{"compound": "MoSeTe", "space_group": "Cm", "system": "-0.5% biaxial strain in the (100) plane", "method": "HSE06@PBE", "computed direct gap Eg,dir [eV]": 1.288}
{"compound": "Cu2Ge", "space_group": "P-62m, No. 189", "method": "r2SCAN+rVV10", "remark": "doubtful: it includes the strain energy of another functional's geometry", "ΔHf [eV per atom]": 0.19}